Simulation summary

Crystal	Symmetry	Case	Theory	Remark	Result	observed
(100) O4 Sn1 Ti1 surface	Cmmm, orthorhombic	film 10.0 angstroms in thickness	HSE06 hybrid DFT	-	VBM depth below vacuum 8.6 eV	-
Ni20B6Sn3	Fm-3m	neutral Ni vacancy (14-fold site), 29-atom cell, from the pure elements	r2SCAN meta-GGA	-	E$_{f}$ 1.0 eV	-
(110) rock-salt HfC surface	Fm-3m, cubic	film 11.3 angstroms in thickness	DFT (PBE)	-	WF 3.6 eV	HfC (Fm-3m): work function 3.4 eV
Ga3Al2As2Sb3	R3m	(11-20) surface, 6.4 Å film	PET-MAD-S 1.6 (machine-learned potential)	-	surface energy 0.7 J/m2	-
Ga1 In3 Se3 Te1	P3m1, trigonal	Ge at the In position (next to 1 In and 3 Te), 1/12 substitution	BLYP+D3(BJ)	doubtful: the moment doesn't fit the electron count, so bands are partly filled on this k-mesh	net magnetic moment of the simulation cell (spin only) 0.555 μB; largest local spin magnetic moment μ$_{spin}$ 0.098 μB	-
In3 La4 O12 Sc1	P-1, triclinic	-	HSE06 hybrid DFT	-	calculated band gap 5.1 eV	-
Al1 In1 N8 Sc6	Pm, monoclinic	-	DFT-LDA	-	directional harmonic mean hole mass ⟨1/m$_{h}$*⟩⁻¹ 0.605 m₀	-
lautite (CuAsS)	-	(001) slab, film 8.0 angstroms in thickness	PET-MAD-S 1.6 (machine-learned potential)	-	surface energy 1.1 J/m2	-